Crystal & System & Theory & Shortest bond length Si-Co [Å] & Longest bond length Si-Co [Å] & Shortest bond length Si-Si [Å] & Longest bond length Si-Si [Å] & Bond length Si-C (to the adsorbate) [Å] \\
\hline
clean CoSi2(111) surface with Si–Co–Si trilayer termination & surface Si atom (bonded to 3 Co and 2 Si, and to C of the adsorbate; level with the adsorbate-free surface's top heavy atom; one of 2 alike) beside intact adsorbed thiophene, adsorbed at an areal density of 0.91/nm² & r²SCAN+rVV10 & 2.26 & 2.36 & 2.55 & 2.56 & 1.97 \\